Calculated properties

Ag1 Mn1 O2 (space group C2/m, No. 12), ε_biax = +2% in the (100) plane; PBEsol (remark: not the ground state); mean density of states in a window of roughly ±0.2 eV centred on EF 0.328 states/eV per atom; average electron speed at the Fermi level 2.335 10⁵ m/s; spin polarization P close to the Fermi level 26.54 %; largest atomic spin magnetic moment 3.323 Bohr magnetons; total energy per atom referenced to zero strain 5.475 meV atom⁻¹; avg. in-plane stress (+ = tension) 3.229 GPa
Sr2GaO4 (space group I4/mmm), on the lattice of Sr2AlO4; rMS-RPBEl (remark: doubtful: the average over energy may be far from the value at the Fermi level itself, and can even change the other way); mean density of states in a window of roughly ±0.2 eV centred on EF 1.396 states/eV per atom
alpha-Ti (space group P63/mmc); vdW-DF3-opt2; mean density of states in a window of roughly ±0.2 eV centred on EF 1.141 states/eV per atom; average electron speed at the Fermi level 2.677 10⁵ m/s
In2 Nb1 Rh3 (space group P4/mmm, No. 123); r2SCAN; mean density of states in a window of roughly ±0.2 eV centred on EF 0.526 states/eV per atom
Ti3S3Se2Te (space group R3), +3.6% uniaxial strain along [0001]; r2SCAN+D3(BJ); mean density of states in a window of roughly ±0.2 eV centred on EF 0.281 states/eV per atom; total energy per atom referenced to zero strain 2.865 meV atom⁻¹; uniaxial stress (tension positive) 1.077 GPa
Co1 Cr1 Fe1 Pb1 (space group F-43m, No. 216); PBEsol+SOC; mean density of states in a window of roughly ±0.2 eV centred on EF 0.951 states/eV per atom; largest atomic spin magnetic moment 2.383 Bohr magnetons; maximum absolute m_orb over all atomic sites 0.057 Bohr magnetons
Y3Li2Ag (space group P4/mmm); HISS+SOC; mean density of states in a window of roughly ±0.2 eV centred on EF 0.630 states/eV per atom
Cu1 Ti3 (space group Immm, No. 71); WC; mean density of states in a window of roughly ±0.2 eV centred on EF 1.608 states/eV per atom; average electron speed at the Fermi level 1.921 10⁵ m/s
Cu2 In4 Ni1 (space group R-3m, No. 166), ε_biax = +1% in the (0001) plane; PBEsol; mean density of states in a window of roughly ±0.2 eV centred on EF 0.433 states/eV per atom; total energy per atom referenced to zero strain 0.969 meV atom⁻¹; avg. in-plane stress (+ = tension) 0.912 GPa
A15 V₃Pt (space group Pm-3n, No. 223), -1.5% uniaxial deformation along [110]; HSE06; mean density of states in a window of roughly ±0.2 eV centred on EF 0.926 states/eV per atom; total energy per atom referenced to zero strain 2.728 meV atom⁻¹; uniaxial stress (tension positive) -4.465 GPa
Co1 Rh7 (space group Fm-3m, No. 225); HSE06 (remark: not the ground state); mean density of states in a window of roughly ±0.2 eV centred on EF 0.675 states/eV per atom; spin polarization P close to the Fermi level 4.83 %; polycrystalline shear modulus in the Voigt-Reuss-Hill approximation 153.1 GPa; VRH Young's modulus 384.5 GPa; C11 410.7 GPa; C12 188.2 GPa
In1 Sc1 Y1 Zn1 (space group F-43m, No. 216), with the lattice vectors of YScAgIn; WC; mean density of states in a window of roughly ±0.2 eV centred on EF 0.800 states/eV per atom; average electron speed at the Fermi level 2.866 10⁵ m/s
Hf4AgZn (space group P4/mmm); TPSS; mean density of states in a window of roughly ±0.2 eV centred on EF 0.625 states/eV per atom
Ti3NbC2N2 (space group Cmmm); optB88-vdW; mean density of states in a window of roughly ±0.2 eV centred on EF 0.379 states/eV per atom
Co1 Ge2 Ir1 Lu1 (space group I-4m2, No. 119), ε_biax = -1.5% in the (001) plane; r2SCAN; mean density of states in a window of roughly ±0.2 eV centred on EF 0.345 states/eV per atom; total energy per atom referenced to zero strain 6.527 meV atom⁻¹; avg. in-plane stress (+ = tension) -4.379 GPa
Hf1 N4 Nb1 Ru2 (space group P3m1, No. 156); LDA; mean density of states in a window of roughly ±0.2 eV centred on EF 0.380 states/eV per atom